{"compound": "disordered RuO2 layer on Ru(0001), with 3.8 OH per nm² (a model of ruthenium's native oxide)", "system": "reaction O-H* + Ta(NMe2)5 → O-Ta(NMe2)4* + HNMe2 (Ta(NMe2)5 = pentakis(dimethylamido)tantalum), 1.57 nm² cell", "method": "r2SCAN+rVV10", "remark": "a structure isn't fully relaxed; one patch of a glass that a learned potential made", "H-N distance at the transition state (a bond that the reaction forms) [Å]": 1.39, "Ta-O distance at the transition state (a bond that the reaction forms) [Å]": 2.07, "O-H distance at the transition state (a bond that the reaction breaks) [Å]": 1.12, "Ta-N distance at the transition state (a bond that the reaction breaks) [Å]": 2.19, "lower bound on the transition state's imaginary frequency [cm-1]": 483, "zero-point correction to the transition-state energy (relative to the separated reactants) [eV]": 0.04}
{"compound": "bare TiN(100) slab", "system": "reaction Ru(acac)2(CO)2 → C12H13O6Ru* + H* (by C-H scission, with the H going to the surface's N; Ru(acac)2(CO)2 = bis(acetylacetonato)dicarbonylruthenium), 1.78 nm² cell", "method": "r2SCAN+rVV10", "H-N distance at the transition state (a bond that the reaction forms) [Å]": 1.29, "C-H distance at the transition state (a bond that the reaction breaks) [Å]": 1.45, "lower bound on the transition state's imaginary frequency [cm-1]": 1347, "zero-point correction to the transition-state energy (relative to the separated reactants) [eV]": -0.21}
{"compound": "bare TaN(100) (cubic, distorted)", "system": "reaction SiMe2(NMe2)2 → C6H17N2Si* + H* (by C-H scission, with the H going to the surface's N; SiMe2(NMe2)2 = bis(dimethylamino)dimethylsilane), 1.54 nm² cell", "method": "r2SCAN+rVV10", "remark": "a structure isn't fully relaxed; the ideal slab's distortion is peculiar to this cell", "H-N distance at the transition state (a bond that the reaction forms) [Å]": 1.35, "C-H distance at the transition state (a bond that the reaction breaks) [Å]": 1.50, "lower bound on the transition state's imaginary frequency [cm-1]": 1460}
{"compound": "OH-terminated monoclinic HfO2(-111) (2.3 terminal and 2.3 bridging OH nm⁻²)", "system": "reaction O-H* + Hf(NEtMe)4 → O-Hf(NEtMe)3* + HNEtMe (Hf(NEtMe)4 = tetrakis(ethylmethylamido)hafnium), 1.31 nm² cell", "method": "r2SCAN+rVV10", "H-N distance at the transition state (a bond that the reaction forms) [Å]": 1.45, "Hf-O distance at the transition state (a bond that the reaction forms) [Å]": 2.77, "O-H distance at the transition state (a bond that the reaction breaks) [Å]": 1.13, "Hf-N distance at the transition state (a bond that the reaction breaks) [Å]": 2.28, "lower bound on the transition state's imaginary frequency [cm-1]": 400, "zero-point correction to the transition-state energy (relative to the separated reactants) [eV]": 0.16}